Computed values

- C₂₂H₂₈Cd₃N₂O₁₄P₂ [No. 2]: r2SCAN+rVV10 elastic constant C44 13.8 GPa, elastic constant C55 15.6 GPa, elastic constant C66 27.5 GPa, elastic constant C14 -6.3 GPa, elastic constant C15 -13.7 GPa, elastic constant C16 22.5 GPa
- Ba4IrAg [C2/c]: DFT (r2SCAN) elastic constant C11 31.2 GPa, elastic constant C12 8.8 GPa, elastic constant C13 17.1 GPa, elastic constant C22 24.0 GPa, elastic constant C23 2.3 GPa, elastic constant C33 27.8 GPa